DFT results

Q: What does PBEsol give for ordered Hf0.5Ti0.5O2 [Pmn21] (biaxial ε∥ = -3.6%, (010) plane) (remark: doubtful)?
A: The energy relative to the unstrained structure is 23.25 meV per atom.

Q: What does optB88-vdW give for TaNbRu2 [P4/mmm] (+1.6% biaxial strain in the (001) plane, other dimensions held) (remark: doubtful)?
A: The energy relative to the unstrained structure is 13.22 meV per atom.

Task: estimate the GFN1-xTB (tight binding) result for a freestanding sheet of ordered W0.5Mo0.5Se2 (+1.5% in-plane uniaxial strain perpendicular to the shortest lattice vector).
Answer: energy relative to the unstrained structure 1.920 meV per atom and uniaxial membrane stress (negative in compression) 1.264 N/m

Task: estimate the PBE+D3(BJ) result for HgPSe3 [C2/m] (biaxial ε∥ = +2%, (001) plane).
Answer: energy relative to the unstrained structure 4.947 meV per atom and average in-plane stress (tensile positive) 1.527 GPa

Q: What does LDA give for CdZnO2 [P3m1] (-1.5% biaxial strain in the (0001) plane)?
A: The energy relative to the unstrained structure is 2.739 meV per atom and the average in-plane stress (tensile positive) is -2.187 GPa.

Task: estimate the MACE-MPA-0 (machine-learned potential) result for a freestanding sheet of MoTaSeTe3 (+1% in-plane uniaxial strain perpendicular to the shortest lattice vector).
Answer: energy relative to the unstrained structure 0.660 meV per atom and uniaxial membrane stress (negative in compression) 0.570 N/m

Task: estimate the LDA result for ordered NbAs0.25P0.75 [C2] (under +3% shear between [001] and [010]).
Answer: energy relative to the unstrained structure 4.922 meV per atom and shear stress τ 3.390 GPa

Q: What does MACE-MPA-0 (machine-learned potential) give for InGaZnO4 [R3m] (-1% uniaxial strain along [11-20])?
A: The energy relative to the unstrained structure is 0.545 meV per atom and the axial stress under uniaxial loading (tensile positive) is -1.431 GPa.